According to LAK, Hf3Zr3AlSn [R-3] (remark: doubtful: it includes the strain energy of another functional's geometry) has a formation energy from the elements of -0.17 eV/atom. At the GGA-PBE level, rhombohedral GeO6Ti2Zn [R3] (-3% equibiaxial strain in (0001), other strain components zero) shows a hole effective mass mh* harmonically averaged over directions of 4.077 m0, an E(ε) − E(0) of 25.83 meV per atom and an average of the two in-plane principal stresses (tension taken as positive) of -12.85 GPa.